{"compound": "O adsorbed on monolayer Rh on Ir(111)", "method": "r2SCAN (our DFT code, four layers)", "adsorption energy of atomic oxygen at 1/4 monolayer coverage [eV]": -2.12, "energy of adsorption of additional oxygen from 1/4 up to 1/2 monolayer coverage [eV]": -1.76, "differential adsorption energy of oxygen on going from 1/2 to 1 monolayer [eV]": -1.03, "work function shift at 1/4 ML coverage [eV]": 0.50, "perpendicular O vibrational frequency at 1/4 ML [cm-1]": 470}
{"compound": "Ga dopant occupying Si site 4 in plane 2 of an amorphous Ti₀.₃₃Si₀.₆₇ contact to Si (1 Ti and 4 Si nearest neighbors, sample 2)", "method": "DFT-r2SCAN", "volume change on adding the dopant [Å^3]": -1.32, "residual energy following removal of the dopant impurity [eV]": 0.00010, "unsigned residual change in volume following dopant removal [Å^3]": 0.29}
{"compound": "Se migration along Ge-Si²⁺-O with Ge substituting for Si⁰ at the Si(001)/SiO₂ interface under -1.5% strain (model B, entry 21, Si-Si bond length 2.35 Å, Si-O-Si angle 142°)", "method": "PET-MAD (a learned potential)", "final-state energy relative to the initial state of the hop [eV]": 2.25, "migration barrier Em [eV]": 3.39}
{"compound": "Tl hopping along O-Si⁴⁺-O at a Si(001)/SiO2 interface, model A (around 30: Si-O-Si 161° and 154°) at +5.0% strain", "method": "r2SCAN (VASP, on a learned potential's structure, mesh: 2)", "final-state energy relative to the initial state of the hop [eV]": 0.116, "migration barrier Em [eV]": 0.264}
{"compound": "Σ3(111) Mo grain boundary co-doped with S and C at interstitial positions 1 and 3 respectively", "method": "LDA (SIESTA, on a learned potential's structure, single-ζ)", "resistance-area product [fΩ m²]": 1.250}
{"compound": "P for Si in plane 1 (site 3, with 4 Ti and 2 Si as neighbours) at a contact of amorphous Ti0.50Si0.50 on Si, sample 7", "method": "a tunnelling model on HSE06 (VASP, unrelaxed)", "log10(contact resistivity in ohm-cm²)": -9.20}
{"compound": "second configuration of the Σ3(111) grain boundary in copper with interstitial carbon at site 1 (6-fold cell)", "method": "PET-MAD (a learned potential)", "segregation energy normalized by the number of defects [eV]": -0.0999, "EGB [J/m2]": 0.0517, "excess volume Vex [Å]": 0.177}
{"compound": "substitutional Ga on Si site 1 (2 Ge and 2 Si neighbors) in layer 2 of the a-Ti₀.₃₃(Si,Ge)0.67/Si₀.₅Ge₀.₅ interface (sample 2)", "method": "r2SCAN (VASP, relaxed)", "E_seg relative to the bulk [eV]": 0.019, "change in electron barrier height (ΔΦB,n) [eV]": 0.305, "volume change on adding the dopant [Å^3]": 0.338}
{"compound": "C-decorated (112̄4) grain boundary of Ru (interstitial site no. 1)", "method": "LDA (CP2K, unrelaxed, minimal basis)", "resistance-area product [fΩ m²]": 0.4481}
{"compound": "Σ13(510) W grain boundary co-doped with B in interstitial position 1 and Si on the open W site", "method": "LDA (SIESTA, unrelaxed, basis: double-ζ polarised, transmission mesh ang: 120)", "resistance-area product [fΩ m²]": 1.056}
{"compound": "(101̄1) ruthenium grain boundary containing a substitutional oxygen impurity at its spacious site", "method": "LDA (SIESTA, on a learned potential's structure, single-ζ)", "resistance-area product [fΩ m²]": 0.9997}
{"compound": "Si₀.₅Ge₀.₅ contacted by amorphous Ti₀.₅₀(Si,Ge)0.50 with arsenic substituted for germanium at site 17 of the film (adjacent to 5 Ti, 1 Ge and 3 Si, wide sample 3)", "method": "r2SCAN (VASP, unrelaxed)", "E_seg relative to the bulk [eV]": -1.17, "change in electron barrier height (ΔΦB,n) [eV]": -0.00306}